Computed values

Within DFT (PBEsol), LiNaKSb (space group R3m, #160) is found to have a density of 2.468 g/cc, a mean nearest-neighbor separation of 3.064 angstrom, an a-axis lattice constant of 4.995 angstrom, a unit-cell edge length c of 17.82 angstrom and an average Sb-site bond length (6 nearest neighbors) of 2.995 angstrom.

Within HSE06 hybrid DFT, Cd₂Pb₄S₃Se₃ (space group C2/m, #12) is found to have a density of 7.394 g/cc, a mean nearest-neighbor separation of 2.846 angstrom, an a-axis lattice constant of 18.25 angstrom, a lattice constant b of 4.165 angstrom, a unit-cell edge length c of 8.419 angstrom and a conventional unit cell angle β of 103.3 degrees.

Within r2SCAN meta-GGA, Al₄GaInP₆ (space group P3m1, #156) is found to have a density of 3.104 g/cc, a mean nearest-neighbor separation of 2.385 angstrom, an a-axis lattice constant of 3.909 angstrom, a unit-cell edge length c of 19.34 angstrom and a mean distance between the P site and its first-shell neighbors of 2.396 angstrom.

Within r2SCAN meta-GGA, Ag2SiSe3 (space group Cmc21) is found to have a density of 5.378 g/cc, a mean nearest-neighbor separation of 2.381 angstrom, an a-axis lattice constant of 12.16 angstrom, a lattice constant b of 7.324 angstrom, a unit-cell edge length c of 6.665 angstrom and an average Ag-site bond length (4 nearest neighbors) of 2.666 angstrom.

Within r2SCAN meta-GGA, InAlGa₂P₂Bi₂ (space group Amm2, #38) is found to have a density of 5.830 g/cc, a mean nearest-neighbor separation of 2.524 angstrom, an a-axis lattice constant of 4.242 angstrom, a lattice constant b of 8.412 angstrom, a unit-cell edge length c of 12.15 angstrom and an avg. distance from Ga to its 4 NNs of 2.575 angstrom.

NiLa₂Sb (space group Amm2, #38) was studied in r2SCAN meta-GGA, where its density equals 6.838 g/cc, its mean nearest-neighbor separation equals 2.959 angstrom, its a-axis lattice constant equals 4.358 angstrom, its lattice constant b equals 4.401 angstrom, its unit-cell edge length c equals 11.61 angstrom and its mean distance between the La site and its first-shell neighbors equals 3.211 angstrom.

Within r2SCAN meta-GGA, CdPbSSe (space group R3m) is found to have a density of 5.655 g/cc, a mean nearest-neighbor separation of 2.695 angstrom, an a-axis lattice constant of 4.275 angstrom, a unit-cell edge length c of 47.95 angstrom and an average Pb-site bond length (4 nearest neighbors) of 2.900 angstrom.

In experiments on SrAl2O4 (P6322), a = 5.13, c = 8.44 Å. beta-strontium monoaluminate (space group P6₃22, #182) was studied in HSE06 hybrid DFT, where its density equals 3.480 g/cc, its mean nearest-neighbor separation equals 1.883 angstrom, its a-axis lattice constant equals 5.107 angstrom, its unit-cell edge length c equals 8.685 angstrom and its average Sr-site bond length (9 nearest neighbors) equals 2.833 angstrom.

AlIn₃P₂Sb₂ (space group P3m1, #156) was studied in r2SCAN meta-GGA, where its density equals 4.879 g/cc, its mean nearest-neighbor separation equals 2.591 angstrom, its a-axis lattice constant equals 4.312 angstrom, its unit-cell edge length c equals 14.31 angstrom and its average In-site bond length (4 nearest neighbors) equals 2.708 angstrom.

Ti2MoRu9 (space group P-3m1) was studied in r2SCAN meta-GGA, where its density equals 10.88 g/cc, its mean nearest-neighbor separation equals 2.687 angstrom, its a-axis lattice constant equals 5.408 angstrom, its unit-cell edge length c equals 6.635 angstrom and its average Ti-site bond length (12 nearest neighbors) equals 2.710 angstrom.

Within r2SCAN meta-GGA, In₄AsP₃ (space group Pm3̄m, #221) (uniaxial strain ∥ [110]: +2%) is found to have a density of 6.058 g/cc, a mean nearest-neighbor separation of 2.766 angstrom, a shortest In nearest-neighbour distance of 2.766 angstrom, a d_max from In to its first coordination shell of 2.788 angstrom and an average transverse strain of -0.589 %.

Within r2SCAN meta-GGA, rubidium silver bismuth chloride (space group Fm3̄m, #225) is found to have a density of 3.765 g/cc, a mean nearest-neighbor separation of 2.897 angstrom, an a-axis lattice constant of 10.73 angstrom and an average Rb-site bond length (12 nearest neighbors) of 3.794 angstrom.